Simulation summary

Compound; Symmetry; System; Method; Result
NaYPd₁₀; P6/mmm; -; PBE; density of states within about 0.4 eV of the Fermi energy 0.878 states/eV per atom
CdSn₂ZnO₄; P4mm; at p = 6 GPa; PBE+D3(BJ); harmonic mean of the directional hole effective masses 1.121 m0